{"compound": "ErCoC", "space_group": "P42/mmc, tetragonal", "method": "PBEsol+DMFT", "maximum PM-phase persistent d-shell moment [μB]": 0.602, "largest instantaneous d-shell magnetic moment [μB]": 1.528, "quasiparticle mass enhancement 1/Z": 2.140}
{"compound": "BaVNiP2", "space_group": "I-4m2", "method": "PBEsol+DMFT", "maximum PM-phase persistent d-shell moment [μB]": 0.803, "largest instantaneous d-shell magnetic moment [μB]": 2.011, "quasiparticle mass enhancement 1/Z": 1.757}
{"compound": "Cr4Ru8Be3Sn", "space_group": "Pm-3m, cubic", "method": "PBEsol+DMFT", "maximum PM-phase persistent d-shell moment [μB]": 1.011, "largest instantaneous d-shell magnetic moment [μB]": 2.175, "quasiparticle mass enhancement 1/Z": 1.753}
{"compound": "Fe2Pt2PdNi2", "space_group": "C2/m", "method": "PBEsol+DMFT", "maximum PM-phase persistent d-shell moment [μB]": 2.665, "largest instantaneous d-shell magnetic moment [μB]": 2.865}